Calculated properties

Task: estimate the HISS result for oxygen vacancy near the a-La₂O₃/a-SiO₂ interface (distance to interface 2 = 3.3 Å, in a-SiO₂, Si coordination number 2, E_F − E_VBM(a-La₂O₃) = 0, μ from the O₂ molecule) (remark: one site in one model; not checked against measurements).
Answer: ΔH_f (q = +1) 4.33 eV and ΔH_f (q = 0) 5.41 eV

Task: estimate the HSE06 result for F on O's site in amorphous In-Ga-Zn oxide (In:Ga:Zn = 5:1:3) (at an O site originally bonded to Zn at 1.99 Å, In at 2.08 Å, Zn at 2.12 Å, In at 2.19 Å, Fermi level at the conduction band minimum, against ½F2 and ½O2) (remark: a learned potential made the glass; not checked against measurements; one site in one model; may include the glass's own relaxation).
Answer: charged-state formation energy (q = +1) -1.21 eV

Task: estimate the optB88-vdW//rev-vdW-DF2 result for atomic H adsorbed on Al-terminated θ-CuAl2(001) precovered with 2.2 dmap per nm² (1.83 nm² cell, dmap: 1-dimethylamino-2-propoxide) (remark: the same calculation in rev-vdW-DF2 missed its lab check on clean surfaces; the surface itself rearranges).
Answer: formation energy referenced to gas-phase H₂ -0.37 eV

Task: estimate the optB86b-vdW on r2SCAN geometries result for a neutral Rh-site vacancy in orthorhombic RhSi (space group Pnma) (remark: not checked against measurements).
Answer: formation energy referenced to bulk Rh 2.73 eV

Q: What does DD-PBE0 give for interstitial Cl in amorphous In-Ga-Zn oxide (In:Ga:Zn = 1:1:4) (at a site where it rests at charge -1 as a chloride ion, with Cl bonded to Zn at 2.32 Å, Zn at 2.67 Å, Fermi level at the conduction band minimum, against ½Cl2) (remark: a learned potential made the glass; not checked against measurements; one site in one model)?
A: The charged-state formation energy (q = -1) is -1.81 eV.

Q: What does rev-vdW-DF2 give for CC(O)O adsorbed on the Ru(101̄5) surface precovered with 14.8 × 10^14 O atoms/cm² (supercell area of 1.35 nm²) (remark: this method missed its lab check on clean surfaces; the layer rearranges into a higher form than its reference, and a lower one may exist; the search may have missed a lower arrangement of the layer)?
A: The formation energy relative to CH₄(g), H₂O(g) and H₂(g) is 5.49 eV and the E_ads − E_ads(clean surface), positive if weaker is 3.74 eV.

Task: estimate the HSE06 result for V_Ga near the interface of an Al₂O₃ layer on the As-terminated In₀.₅Ga₀.₅As(001) surface (5.4 Å into the In0.5Ga0.5As from interface 1, the upper As-terminated (001) face of In0.5Ga0.5As against Al2O3, at a site bonded to 4 As, Fermi level at the VBM of In0.5Ga0.5As, against α-Ga) (remark: one site in one model; the defect moves or rebonds away from this site; a hybrid's energy for a metal is a doubtful reference; not checked against measurements).
Answer: ΔH_f (q = +3) 2.48 eV, ΔH_f (q = +2) 2.60 eV and ΔH_f (q = +1) 2.29 eV

Task: estimate the r2SCAN+rVV10//rev-vdW-DF2 result for O adsorbed on the Rh(211) surface with 1.7 preadsorbed EtCp ligands per nm² (supercell area of 1.78 nm²) (remark: the same calculation in rev-vdW-DF2 missed its lab check on clean surfaces; the slab's lower magnetic state isn't used).
Answer: formation energy w.r.t. H₂O(g) + H₂(g) -0.04 eV